ωB97M-V/SMD//B3LYP-D4 run on first intermediate in the aqueous cleavage of the Si-Ge bond of Si(GeH3)2(OH)-GeH3 (a cluster model of SiGe) by water, 3 further explicit waters, in pure water, associative path; at this point: adduct finished: Si(central)–Ge(leaving) Wiberg index = 0.67, IAO partial charge of the central Si = 0.88 e, intrinsic atomic orbital (IAO) charge of the departing germanium = -0.06 e
ωB97M(2)//PBE0-D3(BJ) run on gas-phase reaction ZrCl3(OiPr) → ZrCl2(OiPr) + Cl (remark: not checked against measurements) finished: BDE at 298 K = 484.8 kJ/mol
B2GP-PLYP-D3(BJ)//ωB97X-D3(BJ) run on electron-attachment-induced fragmentation of vapor-phase CFBr₃ into CFBr₂⁻ and neutral Br (remark: not checked against measurements) finished: 0 K thermochemical threshold energy = 0.19 eV
scalar-relativistic r2SCAN run on isolated system of one neutral palladium atom and one neutral barium atom, spin-polarized (unrestricted), lowest state found finished: ⟨S²⟩ at 0.35 Å = 0.00, ⟨S²⟩ at 0.4 Å = 0.00, ⟨S²⟩ at 0.45 Å = 0.00, ⟨S²⟩ at 0.5 Å = 2.00, ⟨S²⟩ at 0.6 Å = 3.01, ⟨S²⟩ at 0.7 Å = 2.01
scalar-relativistic r2SCAN run on isolated system of one neutral argon atom and one neutral barium atom, lowest electronic state found, interaction energy divided by the bare nuclear Coulomb repulsion (remark: not checked against measurements) finished: φ(r = 2 Å) = 0.000909, φ(r = 2.2 Å) = 0.000507, φ(r = 2.4 Å) = 0.000277, φ(r = 2.6 Å) = 0.000151, φ(r = 2.8 Å) = 8.63e-05, φ(r = 3 Å) = 5.48e-05
r2SCAN ΔSCF on r2SCAN+rVV10 geometries run on hydroxyl-covered monoclinic HfO₂(1̄11) with OH densities of 2.3 nm⁻² (terminal) and 2.3 nm⁻² (bridging), Hf atom (in C2H7HfNO; bonded to O and N, and to 3 O of the surface) of the adsorbed product of the step (O)2Hf(NMe2)2* + H2O → (O)2Hf(NMe2)(OH)* + HNMe2 (earlier: Hf(NMe2)4 binds at O-H and loses NMe2 as HNMe2, then the grafted group loses NMe2 as HNMe2 to another O-H), coverage 0.76 × 10¹⁴ cm⁻² (remark: its lab check passed, but had no case like this; its calibration, in a metal, may not carry over; the product may have lower forms; less sure for a transition metal in a compound) finished: Hf 4f7/2 core-level binding energy (CLBE, from the surface's pre-adsorption vacuum level, aligned to one measured peak) = 20.95 eV
r2SCAN meta-GGA run on amorphous In-Zn-O with In:Zn = 1:5, In atom (bonded to 5 O; 3.91 Å from the defect) at interstitial H (charge -1; as H on metal; nearest metals Zn at 1.7 Å, Zn at 1.7 Å, In at 2.7 Å, In at 3.0 Å and Zn at 3.0 Å) (remark: not checked against measurements; a learned potential made the glass; usually not the lowest form at this charge; without the cell's charged background, about 0.2 eV higher per unit of positive charge; with the core hole its sign may differ) finished: initial-state chemical shift of the In 1s binding energy from its mean in the defect-free film = -0.08 eV, defect-induced initial-state shift in the In 1s binding energy of the same atom = 0.08 eV
HSE06 on r2SCAN geometries run on amorphous In-Ga-Zn-O (In:Ga:Zn = 5:1:6), Zn atom (bonded to 4 O at 1.90 to 1.99 Å), defect-free, melt-quenched sample 2 (remark: such values missed their lab check; a learned potential made the glass) finished: C_Q(⁶⁷Zn) = -15.1 MHz
PBE0-D3(BJ)//ωB97X-D3(BJ) run on gas-phase dissociative electron attachment e⁻ + IrCp(cod) → IrCp⁻ + cod, cod: 1,5-cyclooctadiene (remark: not checked against measurements) finished: 0 K thermochemical threshold energy = 4.21 eV
r2SCAN meta-GGA run on alpha-Ga₂O₃ finished: gallium–oxygen distance for the 3 closest oxygen neighbors = 1.93 Å, Ga–O bond-stretching stiffness for each of the 3 O atoms closest to Ga = 6.8 eV/Å², Ga–O distance (4th to 6th nearest O atoms) = 2.07 Å, bond-stretching force constant k between Ga and its 4th through 6th closest O atoms = 1.5 eV/Å²
B3LYP-D4/C-PCM run on second intermediate in the aqueous cleavage of the Si-Si bond of SiH2(OH)-Si(SiH3)3 (a cluster model of silicon) by HF, 3 further explicit waters, etchant at 1 mol/L, associative path; at this point: with the bond broken and a new group on the center finished: r(Si–Si_leaving) = 4.866 Å, new-bond length d(Si–F) = 1.628 Å, ∠(new ligand–central atom–leaving group) = 147 degrees
r2SCAN+rVV10 run on chlorine-exchanged hydroxylated α-Al₂O₃(0001) (15.3 bridging OH nm⁻², 0.7 nm⁻² of them replaced by Cl), surface area of 1.37 nm² per cell (remark: from a provisional projection) finished: mean ICOHP of the intact Al–O back bonds before modification, for surface Al bonded to 1 Cl of the added atoms = -4.72 eV, bond-averaged ICOHP for intact back bonds from surface Al with 1 added Cl to neighboring O, after modification = -4.82 eV